Simulation summary

| Crystal | Space group | Case | Method | Remark | Result |
|---|---|---|---|---|---|
| Ti5Si3 (pentatitanium trisilicide) | P63/mcm, No. 193 | migration of the titanium vacancy, self-diffusion | PBEsol on r²SCAN geometries | not checked against measurements; activation energies built on it missed their lab check | Em along [001] 2.88 eV; Em (3D), upper bound 3.04 eV |
| LuAl2 | Fd-3m, No. 227 | complex of one Al atom on an Lu site and one Lu vacancy | r2SCAN | this method missed its lab check on diffusion in compounds | activation energy for migration 1.42 eV; Q (formation plus migration), stoichiometric crystal at 300 °C 5.13 eV |
| AlTi2N | P63/mmc, No. 194 | vacancy-assisted molybdenum migration, substitutional on the Al site, paired with V_Al | r2SCAN | not checked against measurements; activation energies built on it missed their lab check | Em in the (001) plane 1.08 eV; energy of the highest solute–vacancy exchange transition state above the lowest-energy solute–vacancy pair 1.08 eV |
| V_Zr on the Zr-terminated (110) surface of CuAl2-type Zr2Si | - | non-reconstructed surface, lowest-γ termination | RPBE | the same calculation in r2SCAN missed its lab check on pure metals' adatoms; uses lower magnetic states in which it wasn't relaxed; this ideal face wouldn't be stable in equilibrium | migration barrier parallel to [001] 2.13 eV; E_f + Em, diffusion ∥ [001], stoichiometric, 300 °C 2.75 eV; hopping barrier across [001] 2.78 eV; E_f + Em, diffusion ⊥ [001], stoichiometric, 300 °C 3.41 eV |
| fluorite-type CoSi2 | Fm-3m | Nb migration by the vacancy mechanism, path: the lowest for long-range travel, on Co's site, paired with a vacancy of Co | RPBE | not checked against measurements | activation energy for migration 2.33 eV |
| MoP (molybdenum phosphide) | P-6m2, No. 187 | vacancy-assisted cobalt migration, substitutional on the Mo site, paired with V_Mo | PBEsol on r²SCAN geometries | not checked against measurements; activation energies built on it missed their lab check | Em in the (001) plane 3.90 eV; Em (3D), upper bound 4.52 eV; energy of the highest solute–vacancy exchange transition state above the lowest-energy solute–vacancy pair 1.24 eV |
| c-boron nitride | - | vacancy-assisted diffusion of substitutional indium on boron sites, path: the lowest for long-range travel, charge -3 | PBEsol | not checked against measurements | activation energy for migration 3.17 eV |
| C (carbon) | Fd-3m, No. 227 | vacancy-assisted diffusion of substitutional boron on carbon sites, path: the lowest for long-range travel, charge -2 | r2SCAN | the pair may not be bound | activation energy for migration 3.54 eV |
| TiSi2 | Fddd | Co migration by the interstitial mechanism, axes a < b < c | r2SCAN | not checked against measurements | barrier to long-range 3D migration 1.92 eV; solution energy at the highest saddle point, relative to bulk Co 2.69 eV |
| the Y vacancy on Al-terminated D019 Al3Y(10-11) | - | ideal cut, lowest-energy termination | PBEsol | the same calculation in r2SCAN missed its lab check on pure metals' adatoms; its lowest form is Al vacancy plus Al on Y's site; a lower path may exist; this ideal face wouldn't be stable in equilibrium | hopping barrier across [010] 3.88 eV; E_f + Em, diffusion ⊥ [010], stoichiometric, 300 °C 4.42 eV; diffusion barrier across [010] measured from the lowest-energy metastable state on the pathway 3.45 eV |
| adatom of palladium on the Pd–Si-terminated (11-21) facet of Pd2Si in the Fe2P structure | - | most stable rearrangement of the surface atoms found with 1×1 periodicity | PBEsol | the same calculation in r2SCAN missed its lab check on pure metals' adatoms; the crystal distorts easily, so it may depend on the cell; the path runs obliquely to this direction | migration barrier parallel to [11-2] 0.66 eV; E_f + Em, diffusion ∥ [11-2], stoichiometric, 300 °C 1.62 eV; Em along [11-2] (from the lowest metastable state on the path) 0.44 eV; hopping barrier across [11-2] 0.66 eV; E_f + Em, diffusion ⊥ [11-2], stoichiometric, 300 °C 1.62 eV; diffusion barrier across [11-2] measured from the lowest-energy metastable state on the pathway 0.44 eV |
| ZrN | Fm-3m | Cu migration by the vacancy mechanism, on N's site, paired with a vacancy of N | PBEsol on r²SCAN geometries | not checked against measurements; activation energies built on it missed their lab check | barrier to long-range 3D migration 3.06 eV; energy of the highest solute–vacancy exchange transition state above the lowest-energy solute–vacancy pair 2.87 eV |
| diffusion of the Rh self-interstitial along the coincidence interface of RhAl(110) with O-terminated α-quartz SiO2(0001) | - | matched at 10:6 surface cells, rotated by 0°, SiO2 strained by 0.9% and -1.1% | PBEsol | the same calculation in r2SCAN missed its lab check; an idealized interface; metastable, as the host can rebuild around the defect | Em along [001] 3.37 eV |
| V_Rh at the Si-terminated (011) surface of MnP-type RhSi | - | non-reconstructed surface, lowest-γ termination | RPBE | the same calculation in r2SCAN missed its lab check on pure metals' adatoms; a lower path may exist | migration barrier parallel to [100] 1.79 eV; E_f + Em, diffusion ∥ [100], stoichiometric, 300 °C 3.09 eV; hopping barrier across [100] 1.94 eV; E_f + Em, diffusion ⊥ [100], stoichiometric, 300 °C 3.24 eV |
| Mo | Im-3m | Cu migration by the vacancy mechanism, on Mo's site, paired with a vacancy of Mo | optB86b-vdW on r²SCAN geometries | not checked against measurements | barrier to long-range 3D migration 1.17 eV; energy of the highest solute–vacancy exchange transition state above the lowest-energy solute–vacancy pair 0.45 eV; solute–vacancy binding energy (positive = attractive) 0.18 eV |
| TaSi2 (tantalum disilicide) | P6222, No. 180 | vacancy-assisted nickel migration, substitutional on the Ta site, paired with V_Ta | PBEsol on r²SCAN geometries | not checked against measurements; an upper bound; activation energies built on it missed their lab check | Em along [001] 5.17 eV; Em (3D), upper bound 5.40 eV; energy of the highest solute–vacancy exchange transition state above the lowest-energy solute–vacancy pair 3.37 eV |